Relaxed structures from a DFT study of Os on W's site at the 1/2⟨111⟩ 71° mixed dislocation in W (Im-3m)

They can include metastable forms and reference structures, such as a clean host or a free molecule. Learned potentials proposed many of the starting structures, and made any amorphous part.

The defect in the dipole's cell (OsW608), relaxed in PBEsol with the first 414 atoms held:
609
Lattice="37.532 0 -0.4553 1.2473 31.2353 0.4388 0 0 8.1959" pbc="T T T"
W 36.922 8.81 -0.157
W 33.022 10.916 -0.154
W 36.726 13.341 -0.213
W 25.342 1.913 -0.13
W 33.29 2.059 -0.055
W 29.279 4.149 -0.1
W 21.42 4.219 -0.142
W 37.208 4.397 -0.07
W 25.363 6.362 -0.116
W 33.159 6.452 -0.11
W 17.566 6.561 -0.118
W 29.231 8.595 -0.12
W 21.526 8.669 -0.101
W 25.385 10.83 -0.106
W 17.797 11.057 -0.054
W 37.399 0.061 0.01
W 13.908 8.953 -0.039
W 6.756 9.249 0.12
W 10.371 11.446 0.058
W 6.653 13.708 0.131
W 2.994 11.273 0.212
W 3.523 6.744 0.343
W 3.838 2.419 0.469
W 7.911 0.322 0.568
W 7.907 4.784 0.565
W 15.943 0.062 0.672
W 20.04 2.066 0.737
W 11.978 2.424 0.666
W 35.546 11.012 0.735
W 27.98 1.911 0.811
W 24.043 4.155 0.781
W 31.907 4.207 0.823
W 16.131 4.413 0.751
W 27.957 6.356 0.797
W 20.171 6.474 0.792
W 35.771 6.537 0.798
W 12.288 6.76 0.789
W 24.091 8.611 0.802
W 31.803 8.641 0.783
W 16.423 8.842 0.838
W 27.934 10.818 0.79
W 20.313 10.959 0.836
W 35.968 2.169 0.872
W 12.826 11.303 0.92
W 16.62 13.393 0.892
W 9.076 9.259 1.008
W 9.16 13.718 0.997
W 12.926 15.843 0.955
W 9.161 18.182 1.005
W 5.337 20.39 1.029
W 12.977 20.359 0.983
W 1.452 22.523 1.033
W 9.16 22.655 1.008
W 13.052 24.835 1.013
W 5.264 24.85 1.003
W 1.271 26.945 0.972
W 9.16 27.111 1.008
W 5.193 29.272 0.968
W 13.122 29.267 1.047
W 5.451 11.428 1.072
W 1.678 13.475 1.123
W 5.385 15.907 1.051
W 1.591 18.018 1.079
W 1.912 8.925 1.174
W 2.36 4.516 1.311
W 6.277 6.861 1.318
W 33.258 31.059 1.315
W 2.561 0.18 1.399
W 6.558 2.53 1.437
W 37.383 29.07 1.386
W 10.575 0.283 1.526
W 37.806 20.226 1.523
W 37.581 24.701 1.46
W 14.682 2.297 1.61
W 10.719 4.663 1.593
W 34.229 13.221 1.635
W 37.92 15.684 1.569
W 22.698 1.971 1.667
W 30.627 1.967 1.747
W 26.66 4.128 1.707
W 18.784 4.309 1.671
W 34.549 4.293 1.742
W 22.768 6.404 1.702
W 30.556 6.389 1.712
W 14.949 6.658 1.708
W 26.66 8.584 1.707
W 18.968 8.748 1.732
W 34.368 8.715 1.682
W 30.483 10.849 1.685
W 22.843 10.88 1.731
W 11.452 9.096 1.848
W 15.3 11.17 1.795
W 19.111 13.28 1.779
W 15.421 15.735 1.838
W 7.911 11.514 1.931
W 11.654 13.638 1.864
W 7.902 15.95 1.929
W 11.69 18.141 1.892
W 15.507 20.279 1.878
W 7.886 20.421 1.924
W 4.017 22.598 1.932
W 11.729 22.629 1.912
W 15.649 24.765 1.923
W 7.863 24.883 1.917
W 3.912 27.032 1.891
W 11.777 27.084 1.933
W 7.839 29.327 1.903
W 4.376 9.074 2.019
W 4.16 13.613 1.998
W 4.102 18.114 1.963
W 15.78 29.173 1.978
W 19.877 31.177 2.043
W 0.517 11.131 2.072
W 0.861 6.637 2.158
W 35.952 31.177 2.249
W 5.245 0.282 2.342
W 1.129 2.289 2.257
W 5.096 4.655 2.27
W 9.261 2.533 2.429
W 13.256 0.18 2.469
W 17.369 2.176 2.541
W 9.531 6.867 2.54
W 36.726 13.341 2.519
W 25.342 1.913 2.602
W 29.279 4.149 2.632
W 21.42 4.219 2.59
W 13.451 4.529 2.555
W 25.363 6.362 2.616
W 33.159 6.452 2.622
W 17.566 6.561 2.614
W 29.231 8.595 2.612
W 21.526 8.669 2.631
W 36.922 8.81 2.575
W 25.385 10.83 2.626
W 33.022 10.916 2.578
W 37.399 0.061 2.742
W 33.29 2.059 2.677
W 37.208 4.397 2.662
W 13.908 8.953 2.693
W 17.797 11.057 2.678
W 14.137 13.515 2.74
W 10.371 11.446 2.79
W 10.42 15.925 2.807
W 14.206 18.062 2.78
W 6.628 18.173 2.849
W 10.435 20.409 2.82
W 6.588 22.644 2.835
W 14.294 22.57 2.815
W 2.66 24.786 2.824
W 10.456 24.877 2.831
W 6.541 27.09 2.815
W 2.529 29.18 2.769
W 10.478 29.326 2.844
W 6.756 9.249 2.852
W 2.994 11.273 2.944
W 6.653 13.708 2.863
W 2.88 15.809 2.904
W 2.798 20.323 2.869
W 14.401 27.02 2.856
W 3.523 6.744 3.075
W 3.838 2.419 3.201
W 7.911 0.322 3.3
W 7.907 4.784 3.297
W 15.943 0.062 3.404
W 11.978 2.424 3.398
W 27.98 1.911 3.543
W 20.04 2.066 3.469
W 24.043 4.155 3.513
W 16.131 4.413 3.483
W 27.957 6.356 3.529
W 20.171 6.474 3.524
W 35.771 6.537 3.53
W 12.288 6.76 3.521
W 24.091 8.611 3.534
W 31.803 8.641 3.515
W 27.934 10.818 3.522
W 35.546 11.012 3.467
W 35.968 2.169 3.604
W 31.907 4.207 3.555
W 16.423 8.842 3.57
W 20.313 10.959 3.568
W 16.62 13.393 3.624
W 9.076 9.259 3.741
W 12.826 11.303 3.652
W 9.16 13.718 3.729
W 12.926 15.843 3.687
W 9.161 18.182 3.737
W 12.977 20.359 3.715
W 9.16 22.655 3.74
W 13.052 24.835 3.745
W 5.264 24.85 3.735
W 1.271 26.945 3.704
W 9.16 27.111 3.74
W 5.193 29.272 3.7
W 5.451 11.428 3.804
W 5.385 15.907 3.783
W 1.591 18.018 3.811
W 5.337 20.39 3.761
W 1.452 22.523 3.765
W 13.122 29.267 3.779
W 1.912 8.925 3.906
W 1.678 13.475 3.855
W 2.36 4.516 4.043
W 6.277 6.861 4.05
W 33.258 31.059 4.047
W 2.561 0.18 4.131
W 37.383 29.07 4.118
W 6.558 2.53 4.169
W 37.581 24.701 4.192
W 10.576 0.283 4.258
W 14.682 2.297 4.342
W 10.719 4.663 4.325
W 37.92 15.684 4.301
W 37.806 20.226 4.255
W 22.698 1.971 4.399
W 26.66 4.128 4.439
W 18.784 4.309 4.403
W 22.768 6.404 4.434
W 30.556 6.389 4.444
W 14.949 6.658 4.44
W 26.66 8.584 4.439
W 34.368 8.715 4.414
W 30.483 10.849 4.417
W 34.229 13.221 4.367
W 30.627 1.967 4.479
W 34.549 4.293 4.474
W 18.968 8.748 4.464
W 22.843 10.88 4.463
W 15.3 11.17 4.526
W 19.111 13.28 4.511
W 11.452 9.096 4.58
W 11.655 13.638 4.596
W 15.421 15.735 4.57
W 11.69 18.141 4.624
W 15.507 20.279 4.61
W 11.729 22.629 4.644
W 7.863 24.883 4.649
W 3.912 27.032 4.623
W 7.839 29.327 4.635
W 7.911 11.514 4.663
W 4.16 13.613 4.73
W 7.902 15.95 4.661
W 4.102 18.114 4.695
W 7.886 20.421 4.656
W 4.017 22.598 4.664
W 15.649 24.765 4.655
W 11.777 27.084 4.665
W 15.78 29.173 4.71
W 4.376 9.074 4.751
W 0.517 11.131 4.804
W 19.877 31.177 4.775
W 0.861 6.637 4.89
W 1.129 2.289 4.989
W 5.096 4.655 5.002
W 35.952 31.177 4.981
W 5.245 0.282 5.074
W 13.256 0.18 5.201
W 9.261 2.533 5.161
W 25.342 1.913 5.334
W 17.369 2.176 5.273
W 21.42 4.219 5.322
W 13.451 4.529 5.287
W 25.363 6.362 5.348
W 17.566 6.561 5.346
W 9.53 6.866 5.272
W 29.231 8.595 5.344
W 36.922 8.81 5.307
W 33.022 10.916 5.31
W 36.726 13.341 5.251
W 33.29 2.059 5.409
W 29.279 4.149 5.364
W 37.207 4.397 5.394
W 33.159 6.452 5.354
W 21.526 8.669 5.363
W 13.908 8.953 5.425
W 25.385 10.83 5.358
W 17.797 11.057 5.41
W 37.399 0.061 5.474
W 10.371 11.446 5.522
W 14.137 13.515 5.472
W 10.42 15.925 5.539
W 14.206 18.062 5.511
W 14.294 22.57 5.547
W 6.541 27.09 5.547
W 2.529 29.18 5.501
W 6.756 9.249 5.584
W 6.653 13.708 5.595
W 2.88 15.809 5.636
W 6.628 18.173 5.581
W 2.798 20.323 5.601
W 10.435 20.409 5.552
W 6.588 22.644 5.567
W 2.66 24.786 5.556
W 10.456 24.877 5.563
W 14.401 27.02 5.588
W 10.478 29.326 5.576
W 2.994 11.273 5.676
W 3.523 6.744 5.807
W 3.838 2.419 5.933
W 7.911 0.322 6.032
W 7.907 4.784 6.029
W 15.943 0.062 6.136
W 11.978 2.424 6.13
W 20.04 2.066 6.201
W 24.043 4.155 6.245
W 16.131 4.413 6.215
W 31.803 8.641 6.246
W 35.546 11.012 6.199
W 27.98 1.911 6.275
W 35.968 2.169 6.336
W 31.907 4.207 6.287
W 27.957 6.356 6.261
W 20.171 6.474 6.256
W 35.771 6.537 6.262
W 12.288 6.76 6.253
W 24.091 8.611 6.266
W 16.423 8.842 6.302
W 27.934 10.818 6.254
W 20.313 10.959 6.3
W 12.826 11.303 6.384
W 16.62 13.393 6.356
W 12.926 15.843 6.419
W 12.977 20.359 6.447
W 1.271 26.945 6.436
W 5.193 29.272 6.432
W 9.076 9.26 6.472
W 5.451 11.428 6.536
W 9.16 13.718 6.46
W 5.385 15.907 6.515
W 1.591 18.018 6.543
W 9.161 18.182 6.469
W 5.337 20.39 6.493
W 1.452 22.523 6.497
W 9.16 22.655 6.472
W 13.052 24.835 6.477
W 5.264 24.85 6.467
W 9.16 27.111 6.472
W 13.122 29.267 6.511
W 1.912 8.925 6.638
W 1.678 13.475 6.587
W 2.36 4.516 6.775
W 6.277 6.861 6.782
W 33.258 31.059 6.779
W 2.561 0.18 6.863
W 6.558 2.53 6.901
W 37.581 24.701 6.924
W 37.383 29.07 6.85
W 10.575 0.283 6.99
W 37.92 15.684 7.033
W 37.806 20.226 6.987
W 22.698 1.971 7.132
W 14.682 2.297 7.074
W 18.784 4.309 7.135
W 10.719 4.663 7.057
W 34.368 8.715 7.146
W 30.483 10.849 7.149
W 34.229 13.221 7.099
W 30.627 1.967 7.211
W 26.66 4.128 7.171
W 34.549 4.293 7.206
W 22.768 6.404 7.166
W 30.556 6.389 7.176
W 14.949 6.658 7.172
W 26.66 8.584 7.171
W 18.968 8.748 7.196
W 22.843 10.88 7.195
W 19.111 13.28 7.243
W 11.452 9.096 7.312
W 15.3 11.17 7.259
W 11.654 13.638 7.328
W 15.421 15.735 7.302
W 15.507 20.279 7.342
W 7.911 11.514 7.395
W 7.902 15.95 7.393
W 4.102 18.114 7.427
W 11.69 18.141 7.356
W 7.886 20.421 7.388
W 4.017 22.598 7.396
W 11.729 22.629 7.376
W 15.649 24.765 7.387
W 7.863 24.883 7.381
W 3.912 27.032 7.355
W 11.777 27.084 7.397
W 15.78 29.173 7.442
W 7.839 29.327 7.367
W 4.376 9.074 7.483
W 0.517 11.131 7.536
W 4.16 13.613 7.462
W 19.877 31.177 7.507
W 0.861 6.637 7.622
W 1.129 2.289 7.721
W 5.096 4.655 7.734
W 35.952 31.177 7.713
W 5.245 0.282 7.806
W 13.256 0.18 7.933
W 9.261 2.532 7.893
W 17.369 2.176 8.005
W 13.451 4.529 8.019
W 9.531 6.866 8.004
W 14.137 13.515 8.204
W 14.206 18.062 8.244
W 2.529 29.18 8.234
W 10.42 15.925 8.271
W 6.628 18.173 8.313
W 2.798 20.323 8.333
W 10.435 20.409 8.284
W 6.588 22.644 8.299
W 14.294 22.57 8.279
W 2.66 24.786 8.288
W 10.456 24.877 8.295
W 14.401 27.02 8.32
W 6.541 27.09 8.279
W 10.478 29.326 8.308
W 2.88 15.809 8.368
W 29.192 13.067 -0.136
W 21.614 13.178 -0.066
W 26.368 24.359 0.207
W 22.38 26.703 0.162
W 22.568 31.054 0.246
W 26.565 28.702 0.292
W 30.575 30.958 0.374
W 30.733 26.59 0.453
W 34.693 28.951 0.457
W 35.299 20.111 0.641
W 34.961 24.602 0.556
W 35.431 15.556 0.689
W 31.656 17.635 0.714
W 31.42 22.176 0.687
W 24.13 13.097 0.821
W 31.717 13.127 0.75
W 27.919 15.291 0.783
W 24.158 17.59 0.85
W 27.903 19.73 0.773
W 24.37 22.136 0.84
W 20.398 15.502 0.875
W 16.708 17.96 0.935
W 20.519 20.068 0.916
W 16.853 22.492 0.981
W 20.879 24.58 1.004
W 17.038 26.93 1.043
W 25.116 26.562 1.128
W 21.143 28.939 1.106
W 25.246 30.954 1.191
W 29.265 28.709 1.283
W 29.552 24.381 1.408
W 33.463 26.725 1.406
W 33.898 22.318 1.537
W 34.139 17.768 1.589
W 30.359 19.827 1.636
W 26.659 13.057 1.708
W 30.435 15.335 1.66
W 26.658 17.526 1.711
W 26.726 21.973 1.704
W 22.893 15.394 1.758
W 19.2 17.846 1.82
W 22.992 19.934 1.788
W 19.397 22.397 1.873
W 23.547 24.473 1.926
W 19.694 26.825 1.963
W 23.851 28.805 2.053
W 27.909 30.916 2.149
W 27.925 26.456 2.165
W 31.985 28.823 2.248
W 36.145 26.842 2.33
W 36.428 22.428 2.415
W 32.302 24.495 2.373
W 32.939 15.434 2.54
W 36.625 17.899 2.471
W 32.817 19.974 2.5
W 29.192 13.068 2.596
W 25.4 15.311 2.64
W 29.163 17.54 2.577
W 25.444 19.789 2.65
W 29.043 21.996 2.596
W 21.614 13.177 2.666
W 17.91 15.62 2.723
W 21.681 17.721 2.705
W 21.915 22.285 2.742
W 18.023 20.183 2.767
W 18.257 24.678 2.831
W 26.318 24.366 2.931
W 22.379 26.704 2.894
W 18.454 29.062 2.906
W 26.564 28.701 3.023
W 22.567 31.055 2.978
W 30.575 30.957 3.106
W 30.729 26.585 3.183
W 34.693 28.951 3.189
W 34.961 24.602 3.287
W 35.431 15.556 3.42
W 31.657 17.634 3.445
W 35.299 20.11 3.373
W 31.428 22.172 3.427
W 31.717 13.127 3.482
W 27.919 15.29 3.513
W 27.901 19.73 3.511
W 24.131 13.098 3.553
W 20.399 15.504 3.606
W 24.165 17.601 3.581
W 20.519 20.069 3.648
W 24.364 22.135 3.587
W 16.709 17.96 3.666
W 16.852 22.492 3.713
W 20.877 24.58 3.737
W 17.038 26.93 3.775
W 21.144 28.938 3.838
W 25.121 26.561 3.867
W 25.247 30.954 3.923
W 29.265 28.709 4.015
W 29.559 24.375 4.143
W 33.464 26.725 4.136
W 34.138 17.768 4.321
W 33.902 22.316 4.269
W 26.659 13.057 4.441
W 30.435 15.336 4.392
W 26.66 17.523 4.447
W 30.358 19.823 4.373
W 26.725 21.964 4.438
W 22.893 15.393 4.49
W 22.991 19.934 4.522
W 19.199 17.846 4.553
W 19.399 22.397 4.604
W 23.546 24.477 4.658
W 19.694 26.825 4.696
W 23.85 28.808 4.786
W 27.922 26.445 4.896
W 27.909 30.915 4.88
W 31.985 28.823 4.979
W 36.428 22.428 5.147
W 32.307 24.496 5.103
W 36.146 26.842 5.062
W 36.625 17.899 5.203
W 32.817 19.972 5.233
W 29.192 13.067 5.327
W 32.939 15.433 5.272
W 29.168 17.53 5.309
W 29.033 22.002 5.344
W 21.614 13.176 5.397
W 25.4 15.313 5.37
W 21.682 17.722 5.436
W 25.443 19.79 5.39
W 17.91 15.619 5.454
W 18.022 20.183 5.498
W 21.907 22.285 5.476
W 18.256 24.678 5.563
W 22.381 26.703 5.628
W 18.454 29.062 5.637
W 26.323 24.331 5.678
W 22.567 31.056 5.71
W 26.566 28.7 5.757
W 30.575 30.958 5.838
W 30.736 26.591 5.912
W 34.693 28.951 5.921
W 34.961 24.602 6.02
W 35.299 20.11 6.105
W 31.717 13.127 6.214
W 27.919 15.29 6.247
W 35.431 15.556 6.152
W 31.657 17.635 6.179
W 27.904 19.72 6.236
W 31.428 22.174 6.157
W 24.13 13.097 6.285
W 20.398 15.503 6.339
W 24.164 17.599 6.313
W 24.358 22.143 6.315
W 16.709 17.96 6.399
W 20.517 20.068 6.38
W 16.853 22.492 6.445
W 20.876 24.582 6.469
W 17.038 26.93 6.507
W 25.125 26.554 6.6
W 21.143 28.939 6.569
W 29.266 28.71 6.746
W 25.247 30.953 6.655
W 29.589 24.389 6.869
W 33.465 26.725 6.869
W 33.901 22.316 7.002
W 30.435 15.334 7.125
W 34.139 17.768 7.054
W 30.354 19.829 7.106
W 26.659 13.057 7.173
W 22.892 15.391 7.221
W 26.658 17.522 7.178
Os 26.706 21.922 7.174
W 19.199 17.846 7.284
W 22.992 19.935 7.252
W 19.397 22.397 7.337
W 23.55 24.469 7.39
W 19.694 26.825 7.428
W 23.849 28.809 7.516
W 27.929 26.447 7.625
W 27.91 30.916 7.613
W 31.985 28.823 7.712
W 32.308 24.498 7.839
W 36.146 26.842 7.794
W 36.625 17.899 7.935
W 36.427 22.428 7.879
W 32.939 15.434 8.004
W 29.164 17.537 8.041
W 32.817 19.974 7.964
W 29.017 22.028 8.048
W 25.4 15.312 8.102
W 25.442 19.788 8.118
W 17.91 15.619 8.186
W 21.68 17.722 8.167
W 18.023 20.183 8.231
W 21.911 22.284 8.208
W 18.257 24.678 8.295
W 18.454 29.062 8.369
